First-principles data

Q: What does r2SCAN give for an extra N atom in amorphous Ru37Ta37N26 (in one cell, at the most stable site, with nearby atoms Ru 2.00, Ta 2.04, Ta 2.05, Ta 2.06 Å away, without zero-point energy) (remark: not checked against measurements; a learned potential made the glass)?
A: The solution energy at the most stable site (per atom, from N2 gas) is -1.46 eV.

Q: What does r2SCAN give for an In atom (bonded to 5 O and 1 H; to 6 O without the defect; 2.36 Å from the defect) at an O vacancy holding one H (charge +1; as H on metal; the missing O was bonded to 3 In; nearest metals In at 2.0 Å, In at 2.5 Å, In at 3.2 Å, In at 3.3 Å and Ga at 3.5 Å) in amorphous phase of In-Ga-Zn-O with 3:2:1 cation stoichiometry (remark: such values missed their lab check, which had only other elements; a learned potential made the glass)?
A: The quadrupole coupling C_Q of ¹¹⁵In is 224 MHz and the field-gradient asymmetry η is 0.82.

Q: What does HISS give for a missing aluminum atom neighboring sulfur substituting for nitrogen in aluminum nitride (total magnetization (μB): 3 for q = +1, 2 for q = 0) (remark: the spin is unsure)?
A: The mass-weighted displacement ΔQ between the charge states (+1/0) is 1.18 amu^½ Å and the largest displacement of an atom between the charge states (+1/0) is 0.11 Å.

Q: What does r2SCAN+rVV10 give for the reaction O-SiH(NMe2)2* + NH3 → O-Si(NH2)(NMe2)2* + H2 (co-reactant's ligand exchange; following O-H* + SiH(NMe2)3 → O-SiH(NMe2)2* + HNMe2; the grafted Si is bonded to one O of the surface) on α-cristobalite SiO2(101) surface with 4.9 single silanol groups/nm² (A_cell = 1.63 nm²)?
A: The zero-point correction to the activation barrier (from the adsorbed state) is -0.05 eV, the zero-point correction to the transition-state energy (relative to the separated reactants) is 0.04 eV, the zero-point correction to the adsorption energy before reaction is 0.09 eV and the zero-point correction to the reaction energy (from the separated reactants to the separated products) is -0.17 eV.

Q: What does transition-state theory on RPBE-D3(0) on r2SCAN+rVV10 geometries give for one Si atom on free-standing pristine graphene (remark: not checked against measurements; bonds of the sheet break open; the atom probably desorbs more easily than it passes; assumes that the spin changes freely; rough, by a factor of ten or more; no tunnelling)?
A: The log10 of the rate of crossing the barrier through the sheet in s⁻¹ (from where it lands, 25 °C) is -90.8 and the log10 of the rate of crossing the barrier through the sheet in s⁻¹ (from where it lands, 400 °C) is -33.8.

Task: estimate the r2SCAN on HSE06 geometries result for cobalt at an interstitial site in alpha-alumina [R-3c] (spin-3/2 center with charge +2 and approximate inversion symmetry (Ci)).
Answer: net spin on all the Al atoms -0.01 electrons, net spin on all the Co atoms 2.54 electrons and net spin on all the O atoms 0.47 electrons

Q: What does HSE06 give for tin on a lattice site neighboring selenium on a lattice site in silicon (charge +1, spin 1/2, about C3v symmetry, nucleus: Se with 3 Si at 2.51 Å and 1 Sn at 2.71 Å, part of the defect, 2.51 Å from the atom with the most spin) (remark: probably depends on the cell's size; the isotropic part lacks core polarization; in a test radical the isotropic part was over 25% off the all-electron value)?
A: The isotropic ⁷⁷Se hyperfine coupling a is 1662 MHz and the axial ⁷⁷Se hyperfine coupling b (A∥ = a + 2b) is 7.68 MHz.

Task: estimate the HSE06 result for a near-interface arsenic vacancy in the HfO2/Ga-terminated GaAs(001) stack (d = 1.8 Å from interface 1 on the GaAs side, upper GaAs (001) face with cation termination contacting HfO2, 4×Ga coordination) (remark: one site in one model).
Answer: net spin moment (charge state +3) 0.00 μB and shortest distance across the vacancy, Ga-Ga (charge state +3) 4.72 Å

Task: estimate the rev-vdW-DF2 result for the F adatom on freestanding 1L-WS2 (2H, biaxial strain ε = +4%).
Answer: most stable charge with Fermi level in mid gap 0.00 e

Task: estimate the r2SCAN+rVV10 on rescaled rev-vdW-DF2 geometries result for inward O diffusion at stepped Ir(211) (5.5 oxygen adatoms per square nanometer (4 per cell), all left on the surface but the most weakly bound, which moves from its best surface site to its best buried site no deeper than 2.15 Å) (remark: not checked against measurements; the highest saddle may be that of a move along the surface; the saddle leads to a state with a displaced host atom).
Answer: overall barrier (without zero-point energy) 2.14 eV

Task: estimate the DD-r2SCAN result for a missing oxygen atom neighboring scandium substituting for hafnium in m-hafnium oxide (oxygen site having 4 hafnium neighbours, mean distance 2.20 Å, excess of spin-up over spin-down worth 0 μB at charge -1 and 1 μB at charge -2) (remark: the pair isn't bound at some charges; from an extrapolated curve; such values missed their lab check).
Answer: relaxation energy (charge -2, from the geometry of charge -1) 0.72 eV and Huang Rhys factor (charge -2, from the geometry of charge -1) 19

Q: What does PBEsol give for the band of the rock of CH2 bonded to C and three Ru (one mode per cell) at the reacting site before the step Et* → CH2=CH2* + H* (earlier: Et is adsorbed alone) on bare Ru(0001) (1.0 nm² cell) (remark: not checked against measurements)?
A: The infrared intensity (per cell, field normal to the surface) is 0.0 km/mol.

Task: estimate the LAK on r2SCAN geometries result for a Zn atom (bonded to 4 O; 2.23 Å from the defect) at interstitial H (charge -1; as a hydroxyl; nearest metals Zn at 2.2 Å, Ga at 2.5 Å, Zn at 2.5 Å, Zn at 2.7 Å and Ga at 3.0 Å) in amorphous Ga-Zn oxide (Ga:Zn = 1:1) (remark: such values missed their lab check; a learned potential made the glass; metals trap two of the electrons).
Answer: quadrupole coupling C_Q of ⁶⁷Zn 19.0 MHz

Q: What does HSE06 give for P on N's site beside a vacancy of N in free-standing monolayer h-BN (remark: such values missed their lab check)?
A: The transition level above valence band (+1/0) is 1.72 eV, the transition level relative to the vacuum level (+1/0) is -4.84 eV, the transition level above valence band (0/-1) is 3.96 eV and the transition level relative to the vacuum level (0/-1) is -2.61 eV.

Q: What does r2SCAN+rVV10 + harmonic transition-state theory on rescaled r2SCAN geometries and vibrations give for migration of the helium interstitial in vanadium disilicide [P6222] (fast axis [001], p(He) = 1 bar, dilute-limit approximation, compound formation neglected) (remark: not checked against measurements; rough, as the barrier is comparable to kT; reaching this path from the most stable site may cost more)?
A: The log10 of the permeability in atoms/(m s) (100 °C) is -56.8, the log10 of the permeability in atoms/(m s) (400 °C) is -24.3 and the log10 of the permeability in atoms/(m s) (800 °C) is -9.2.

Q: What does ωB97M-V without VV10//ωB97X-D3(BJ) give for gaseous SbMe2Ph (name: dimethyl(phenyl)antimony) (remark: not checked against measurements)?
A: The mean static electronic polarizability is 20.9 Å³.

Task: estimate the DD-PBE0 on HSE06 geometries result for Co on Ga's site in zinc-blende GaAs [F-43m] (charge -1, spin 3/2, about Td symmetry, nucleus: As with 4 Ga at 2.45 to 2.46 Å, 6.18 Å from the atom with the most spin, mean of 12 alike).
Answer: quadrupole coupling eQVzz/h of ⁷⁵As -6.29 MHz and net spin on the atom (in its Voronoi cell) 0.011 electrons

Q: What does HSE06 on r2SCAN geometries give for a Zn atom (bonded to 4 O; 3.93 Å from the defect) at an O vacancy (charge 0; the missing O was bonded to 1 In and 3 Zn; nearest metals Zn at 1.3 Å, Zn at 1.5 Å, Zn at 2.1 Å, In at 2.6 Å and In at 3.4 Å) in amorphous indium zinc oxide with an atomic In:Zn ratio of 1:5 (remark: such values missed their lab check; a learned potential made the glass; includes a lasting rearrangement of the glass)?
A: The quadrupole coupling C_Q of ⁶⁷Zn is -12.9 MHz.

Q: What does r2SCAN on r2SCAN+rVV10 geometries give for a surface Al atom (bonded to 6 Al, and to F of the adsorbate; 0.4 Å above the adsorbate-free surface's top heavy atom; one of 2 alike) beside reacted MoF6 (split into F4Mo (on Al) and 2 × F (on Al)) on clean (111) surface of aluminum (adsorption density 0.91 nm⁻²) (remark: other products may be lower)?
A: The Bader charge of Al (ground state) is 0.78 e and the Bader charge of Al (with the core hole, counting its charge) is -0.31 e.

Q: What does LAK on r2SCAN+rVV10 geometries give for 2H-MoTe2 (P63/mmc) substitutionally doped with titanium to 5.4×10²⁰ cm⁻³ (4.17% of the molybdenum sites) (no SOC, bulk layered, periodic neutral dopants at the undoped r2SCAN+rVV10 lattice constants, mm2 site) (remark: not checked against measurements; another form is close in energy, and other methods may prefer it)?
A: The energy of the conduction valley at K relative to the band edge (undoped host) is 0.172 eV, the change on doping in the energy of the conduction valley at K relative to the band edge is 0.012 eV, the depth of the valence valley at K below the valence band edge (undoped host) is 0.025 eV and the change on doping in the depth of the valence valley at K below the valence band edge is -0.022 eV.

Task: estimate the HSE06 result for silicon substituting for aluminum neighboring magnesium substituting for aluminum in rhombohedral lanthanum aluminate (ground-state structure at each charge state q) (remark: rough, as the host's stress is far from linear; the supercell may bias an open shell's anisotropy; not checked against measurements).
Answer: slope of the formation energy with tensile biaxial strain in the (001) plane (charge +2, Fermi level at the valence band top) -164 meV/%, slope of the formation energy with tensile strain under uniaxial stress along [100] (charge +2, Fermi level at the valence band top, minimum over orientations) -47 meV/% and slope of the formation energy with tensile strain under uniaxial stress along [100] (charge +2, Fermi level at the valence band top, maximum over orientations) -19 meV/%

Q: What does B2GP-PLYP-D3(BJ)//ωB97X-D3(BJ) give for the gas-phase dissociative electron attachment e⁻ + NbCl4(NHtBu) → NbCl4 + NHtBu⁻ (remark: not checked against measurements)?
A: The thermochemical threshold energy at 0 K is 2.16 eV.

Q: What does RPBE//rev-vdW-DF2 give for the reaction Zr(C2H4)CpCl2* → ZrCpCl2* + C2H4* on Al-terminated D023-ZrAl3(110) (remark: this method puts whole depositions too far uphill)?
A: The reaction energy (each species adsorbed separately) is -0.68 eV.

Q: What does PBEsol give for a V adatom on Rh(110) (remark: the adatom is metastable, as it's lower once it enters or rearranges the surface; functionals disagree on its spin)?
A: The energy change on exchange with a surface atom is -0.477 eV.